Calculated properties

HSE06@PBE run on α-Ga4GeO8 finished: computed widest DOS gap near the Fermi level E_F = 3.767 eV, computed gap between the highest occupied and lowest unoccupied levels = 3.767 eV
PET-OMat-S (machine-learned potential) run on Ti3CrMo2N6 (space group P-6) finished: average volume per atom = 10.3 Å³ per atom
rSCAN run on GaAlN2 (space group P4/mmm), (110) surface, 8.3 Å film finished: EA = 3.12 eV
LAK run on HfSeS (space group P3m1), sheet, 2 layers finished: VBM depth below vacuum = 6.11 eV